tetragonal HfO2(100)/BeSiN2(010) heterojunction
functional: r2SCAN+rVV10 with HSE06 band edges
valence-band offset (HfO2 minus BeSiN2): -1.35 eV
conduction-band offset (HfO2 minus BeSiN2): -1.54 eV

tetragonal GeO2(110)/B6As(10-11) heterojunction
functional: r2SCAN+rVV10 with HSE06 band edges
valence-band offset (GeO2 minus B6As): -1.59 eV
conduction-band offset (GeO2 minus B6As): -1.23 eV